DFT results

Q: What does PW91 give for Sc2InAlO6 (R3) (remark: doubtful: it includes the strain energy of another functional's geometry)?
A: The enthalpy of formation is -3.06 eV/atom.

Q: What does revPBE give for SnGeO2 (Cmc21) (remark: doubtful: it includes the strain energy of another functional's geometry)?
A: The enthalpy of formation is -0.95 eV/atom.

Q: What does r2SCAN+rVV10 give for CaNaO2 (P4/mmm, tetragonal) (remark: doubtful: it includes the strain energy of another functional's geometry)?
A: The enthalpy of formation is -2.03 eV/atom.

Task: estimate the PET-MAD-S 1.6 (machine-learned potential) result for InCuS (Pma2, orthorhombic) (remark: doubtful: it includes the strain energy of another functional's geometry).
Answer: enthalpy of formation -0.18 eV/atom

Q: What does PBE give for SrYIr4C4 (F222, orthorhombic) (remark: doubtful: it includes the strain energy of another functional's geometry)?
A: The enthalpy of formation is 0.12 eV/atom.

Q: What does PBE give for YFeGa3 (P4/mmm, tetragonal)?
A: The enthalpy of formation is -0.42 eV/atom.

Task: estimate the PBEsol result for CsW2P2 (I4/mmm, tetragonal).
Answer: enthalpy of formation -0.27 eV/atom

Q: What does r²SCAN give for La2YLuO6 (Pm, monoclinic) (remark: doubtful: it includes the strain energy of another functional's geometry)?
A: The enthalpy of formation is -3.82 eV/atom.